First-principles data

## Mo1 Ti1 in Cmmm, -1.6% axial strain in the [010] direction
PBEsol+SOC results
electronic DOS in a window of about ±0.2 eV centered on the Fermi energy: 1.260 states/eV per atom
mean Fermi speed: 4.271 10⁵ m/s

## Hf2 K1 O6 Y1 in P4/mmm
MACE-MPA-0 (machine-learned potential) results
average volume per atom: 14 Å^3/atom